Calculated properties

We ran r²SCAN+rVV10 on a free-standing (111) film of 5 cation layers cut from monoclinic (P21/c) ZrO2 (with 1 × (3 O replaced by 2 N) on each face per 49 Å² cell) (remark: not checked against measurements) and found that its change from the bulk in the spacing between cation layers 1 and 2 (counted from the surface, mean of both faces) is -0.8 % and its change from the bulk in the spacing between cation layers 2 and 3 (counted from the surface, mean of both faces) is 0.2 %.

We ran r²SCAN+rVV10 on a slab model of the tetragonal HfO2 (100) surface (P42/nmc, free-standing, 8 cation layers) (3.6 × 3.6 × 5.2 Å cell setting, surface peroxide formed by adding 1 O per face per 37 Å² cell) (remark: not checked against measurements; it may have no barrier to the lower form; only metastable) and found that its change from the bulk in the spacing between cation layers 1 and 2 (counted from the surface, mean of both faces) is -18.9 %, its change from the bulk in the spacing between cation layers 2 and 3 (counted from the surface, mean of both faces) is 10.9 %, its change from the bulk in the spacing between cation layers 3 and 4 (counted from the surface, mean of both faces) is -3.4 % and its change from the bulk in the spacing between cation layers 4 and 5 (counted from the surface, mean of both faces) is 2.7 %.